Task: estimate the MEAM (force field) result for monoclinic CuCo in C2/m, No. 12 (remark: without LO-TO splitting).
Answer: highest-frequency Γ mode without LO–TO splitting 238 cm⁻¹

Task: estimate the PET-MAD-S 1.6 (machine-learned potential) result for HfZrSi2 in Pmc21 (remark: without LO-TO splitting).
Answer: highest-frequency Γ mode without LO–TO splitting 402 cm⁻¹

Q: What does EAM (force field) give for trigonal Al3CuNi in P3m1, No. 156 (remark: without LO-TO splitting)?
A: The highest-frequency Γ mode without LO–TO splitting is 308 cm⁻¹.

Q: What does PET-OMat-S (machine-learned potential) give for orthorhombic ZrHf3CN in Amm2, No. 38 (remark: without LO-TO splitting)?
A: The highest-frequency Γ mode without LO–TO splitting is 575 cm⁻¹.

Task: estimate the PBEsol result for monoclinic AgKSiO3 in C2/c, No. 15 (remark: without LO-TO splitting).
Answer: highest-frequency Γ mode without LO–TO splitting 969 cm⁻¹

Task: estimate the PET-MAD-S 1.6+D3(BJ) (machine-learned potential) result for SnPt2S2Se4 in C2 (remark: without LO-TO splitting).
Answer: highest-frequency Γ mode without LO–TO splitting 308 cm⁻¹

Task: estimate the PBE result for trigonal MoW2TaN4 in P3m1, No. 156 (remark: without LO-TO splitting).
Answer: highest-frequency Γ mode without LO–TO splitting 572 cm⁻¹

Task: estimate the PET-OMat-S (machine-learned potential) result for MoGeSi in I4mm (remark: without LO-TO splitting).
Answer: highest-frequency Γ mode without LO–TO splitting 336 cm⁻¹

Task: estimate the PBEsol result for monoclinic Pt2CoRh in C2/m, No. 12 (remark: without LO-TO splitting).
Answer: highest-frequency Γ mode without LO–TO splitting 232 cm⁻¹

Task: estimate the PBEsol result for Ta2W2CN3 in P3m1 (remark: without LO-TO splitting).
Answer: highest-frequency Γ mode without LO–TO splitting 714 cm⁻¹

Q: What does MEAM (force field) give for orthorhombic Ni2Fe3 in Immm, No. 71 (remark: doubtful: it relaxed to a cell whose proportions differ from the given one's by over 8%; without LO-TO splitting)?
A: The highest-frequency Γ mode without LO–TO splitting is 300 cm⁻¹.

Task: estimate the PBE+D3(BJ) result for monoclinic ZnCdCl4 in C2/m, No. 12 (remark: without LO-TO splitting).
Answer: highest-frequency Γ mode without LO–TO splitting 240 cm⁻¹

Task: estimate the PET-OMat-S (machine-learned potential) result for Zr3CN2 in Immm (remark: without LO-TO splitting).
Answer: highest-frequency Γ mode without LO–TO splitting 565 cm⁻¹

Task: estimate the PBE result for trigonal AlGaAsSb in P3m1, No. 156 (remark: without LO-TO splitting).
Answer: highest-frequency Γ mode without LO–TO splitting 346 cm⁻¹

Q: What does EAM (force field) give for monoclinic Cu4Co in C2/m, No. 12 (remark: without LO-TO splitting)?
A: The highest-frequency Γ mode without LO–TO splitting is 276 cm⁻¹.

Task: estimate the MACE-MPA-0 (machine-learned potential) result for rhombohedral ZrSrO2 in R3m, No. 160 (remark: without LO-TO splitting).
Answer: highest-frequency Γ mode without LO–TO splitting 475 cm⁻¹

Q: What does PET-MAD-S 1.6 (machine-learned potential) give for orthorhombic Al5PAs4 in Imm2, No. 44 (remark: without LO-TO splitting)?
A: The highest-frequency Γ mode without LO–TO splitting is 423 cm⁻¹.

Task: estimate the PBEsol result for orthorhombic MoW2Si6 in C222, No. 21 (remark: without LO-TO splitting).
Answer: highest-frequency Γ mode without LO–TO splitting 423 cm⁻¹

Task: estimate the LDA result for FeCo2Pt in C2/m (remark: without LO-TO splitting).
Answer: highest-frequency Γ mode without LO–TO splitting 271 cm⁻¹

Task: estimate the PBEsol result for monoclinic NbTa2HfC4 in C2/m, No. 12 (remark: without LO-TO splitting).
Answer: highest-frequency Γ mode without LO–TO splitting 689 cm⁻¹

Task: estimate the PET-OMat-S+D3(BJ) (machine-learned potential) result for hexagonal MoSeTe in P63mc, No. 186 (remark: without LO-TO splitting).
Answer: highest-frequency Γ mode without LO–TO splitting 325 cm⁻¹

Task: estimate the MACE-MPA-0 (machine-learned potential) result for Fe3Co2Al in P4/mmm (remark: without LO-TO splitting).
Answer: highest-frequency Γ mode without LO–TO splitting 304 cm⁻¹

Task: estimate the MEAM (force field) result for tetragonal Ni4Mn in I4/mmm, No. 139 (remark: without LO-TO splitting).
Answer: highest-frequency Γ mode without LO–TO splitting 303 cm⁻¹

Task: estimate the MACE-MPA-0 (machine-learned potential) result for rhombohedral Sn2Pb3SSe4 in R3m, No. 160 (remark: without LO-TO splitting).
Answer: highest-frequency Γ mode without LO–TO splitting 211 cm⁻¹

Q: What does PBE give for orthorhombic Fe2Ru in Fmmm, No. 69 (remark: without LO-TO splitting)?
A: The highest-frequency Γ mode without LO–TO splitting is 273 cm⁻¹.

Task: estimate the PET-OMat-S (machine-learned potential) result for trigonal VNbC in P3m1, No. 156 (remark: without LO-TO splitting).
Answer: highest-frequency Γ mode without LO–TO splitting 614 cm⁻¹

Q: What does PET-OMat-S (machine-learned potential) give for orthorhombic PtTiSi2 in Pmn21, No. 31 (remark: without LO-TO splitting)?
A: The highest-frequency Γ mode without LO–TO splitting is 361 cm⁻¹.

Task: estimate the PET-MAD-S 1.6+D3(BJ) (machine-learned potential) result for tetragonal GaCu2BSe4 in I-4, No. 82 (remark: without LO-TO splitting).
Answer: highest-frequency Γ mode without LO–TO splitting 521 cm⁻¹

Task: estimate the PBE result for trigonal SnHgNP in P3m1, No. 156 (remark: without LO-TO splitting).
Answer: highest-frequency Γ mode without LO–TO splitting 545 cm⁻¹

Q: What does LDA give for RhCo in Pmmn (remark: without LO-TO splitting)?
A: The highest-frequency Γ mode without LO–TO splitting is 289 cm⁻¹.

Q: What does PBEsol give for rhombohedral MnCdSeTe in R3m, No. 160 (remark: not the ground state; without LO-TO splitting)?
A: The highest-frequency Γ mode without LO–TO splitting is 190 cm⁻¹.

Q: What does PET-OMat-S (machine-learned potential) give for monoclinic In4P2AsSb in Cm, No. 8 (remark: without LO-TO splitting)?
A: The highest-frequency Γ mode without LO–TO splitting is 288 cm⁻¹.